First-principles data

AlBe₂CuTe₄(1 0 0) surface (space group I4̄); r2SCAN+rVV10; depth of the valence band maximum below the vacuum level in semilocal DFT: 5.05 eV; electron affinity at the semilocal level: 3.24 eV
Al₂TlAsS₂(0 0 1) surface (space group P4̄m2); r2SCAN+rVV10; depth of the valence band maximum below the vacuum level in semilocal DFT: 4.02 eV; electron affinity at the semilocal level: 2.53 eV
lithium metaplumbate (Li₂PbO₃) (space group C2/c), (1 0 1̄) surface; r2SCAN+rVV10; depth of the valence band maximum below the vacuum level in semilocal DFT: 6.06 eV; electron affinity at the semilocal level: 4.25 eV
Tl3TaTe4 (space group I-43m), (110) surface; r2SCAN+rVV10; depth of the valence band maximum below the vacuum level in semilocal DFT: 5.07 eV; electron affinity at the semilocal level: 3.40 eV
Hg₂GeO₄(0 0 1) surface (space group Fddd); r2SCAN+rVV10; depth of the valence band maximum below the vacuum level in semilocal DFT: 7.28 eV; electron affinity at the semilocal level: 5.90 eV
Al₂CuAgTe₄(0 0 1) surface (space group P4̄m2); r2SCAN+rVV10; depth of the valence band maximum below the vacuum level in semilocal DFT: 4.46 eV; electron affinity at the semilocal level: 3.21 eV
TlBiCl6 (space group C2/m), (010) surface; r2SCAN+rVV10; depth of the valence band maximum below the vacuum level in semilocal DFT: 7.77 eV; electron affinity at the semilocal level: 6.06 eV
GaMg₂SbO₆(112̄0) surface (space group R3), against: GaAs; r2SCAN+rVV10; depth of the valence band maximum below the vacuum level in semilocal DFT: 8.32 eV; electron affinity at the semilocal level: 4.84 eV
boron nitride (BN) (space group F4̄3m), (1 1 0) surface; r2SCAN+rVV10; depth of the valence band maximum below the vacuum level in semilocal DFT: 7.26 eV; electron affinity at the semilocal level: 2.27 eV [experiment: BN (cubic, F-43m): electron affinity -0.3 eV]
lead metaantimonate (PbSb₂O₆) (space group P3̄1m), (0001) surface; r2SCAN+rVV10; depth of the valence band maximum below the vacuum level in semilocal DFT: 5.67 eV; electron affinity at the semilocal level: 3.02 eV
CuSbI(0001) surface (space group P3̄m1); r2SCAN+rVV10; depth of the valence band maximum below the vacuum level in semilocal DFT: 4.74 eV; electron affinity at the semilocal level: 3.57 eV
LiSbTeO₆(0001) surface (space group P312); r2SCAN+rVV10; depth of the valence band maximum below the vacuum level in semilocal DFT: 8.09 eV; electron affinity at the semilocal level: 5.29 eV
Be₃Te₂Se(1 0 0) surface (space group Cmc2₁); r²SCAN; depth of the valence band maximum below the vacuum level in semilocal DFT: 5.53 eV; electron affinity at the semilocal level: 2.68 eV
Bi₂Pb₂Ca₃O₁₂(0001) surface (space group R3̄), atoms: as cut; r2SCAN+rVV10; depth of the valence band maximum below the vacuum level in semilocal DFT: 3.58 eV; electron affinity at the semilocal level: 1.84 eV
β-vanadyl phosphate(1 0 0) surface; r2SCAN+rVV10; depth of the valence band maximum below the vacuum level in semilocal DFT: 8.26 eV; electron affinity at the semilocal level: 6.23 eV
AlGe14VO32 (space group Cmmm), (110) surface; r2SCAN+rVV10; depth of the valence band maximum below the vacuum level in semilocal DFT: 8.39 eV; electron affinity at the semilocal level: 7.17 eV
Ca2CdBr6 (space group R-3), (0001) surface, against: CdTe; r2SCAN+rVV10; depth of the valence band maximum below the vacuum level in semilocal DFT: 7.62 eV; electron affinity at the semilocal level: 3.67 eV
PbF4 (space group I4/mmm), (001) surface; r2SCAN+rVV10; depth of the valence band maximum below the vacuum level in semilocal DFT: 11.10 eV; electron affinity at the semilocal level: 8.64 eV
W₂Se₂IBr(0 0 1) surface (space group P4̄m2); r2SCAN+rVV10; depth of the valence band maximum below the vacuum level in semilocal DFT: 4.71 eV; electron affinity at the semilocal level: 3.43 eV
ZnGaTeI (space group P-3m1), (0001) surface; r2SCAN+rVV10; depth of the valence band maximum below the vacuum level in semilocal DFT: 4.50 eV; electron affinity at the semilocal level: 3.26 eV
SnMgI₄(1 0 0) surface (space group C2/m); r2SCAN+rVV10; depth of the valence band maximum below the vacuum level in semilocal DFT: 5.63 eV; electron affinity at the semilocal level: 3.32 eV
LiKSb₂O₆(112̄0) surface (space group R3); r2SCAN+rVV10; depth of the valence band maximum below the vacuum level in semilocal DFT: 6.46 eV; electron affinity at the semilocal level: 4.74 eV
OsSrO₅(1 1 1̄) surface (space group P2₁/c); r2SCAN+rVV10; depth of the valence band maximum below the vacuum level in semilocal DFT: 7.01 eV; electron affinity at the semilocal level: 5.40 eV
strontium chromate (SrCrO₄) (space group I4₁/amd), (1 0 0) surface; r2SCAN+rVV10; depth of the valence band maximum below the vacuum level in semilocal DFT: 7.61 eV; electron affinity at the semilocal level: 4.88 eV